DFT results

We ran transition-state theory on rev-vdW-DF2//r²SCAN+rVV10 (no better than guessing on published processes) on the initial uptake of MoCl5 after the inhibitor (dimethylamino)trimethylsilane (100 Pa; a full layer wherever it stays) on a-WO3 (4.1 OH/nm², model of W native oxide) vs. a-SiO2 (4.1 OH/nm²) (precursor at 10 Pa) (remark: this method missed its lab check on sticking probabilities; first steps on ideal surfaces, not a film's selectivity; one patch of a glass that a learned potential made; the limits are for a further step that takes 1 s or no time; the slab has a lower form; this approach missed its lab check on selectivity; uptake on oxidised W may be too high) and found that its lower bound on log₁₀(r_W,ox/r_SiO2) for oxidized W at 250 °C is 0.4 and its upper limit of log10 of the uptake rate on oxidized W over that on SiO2 at 250 °C is 3.3.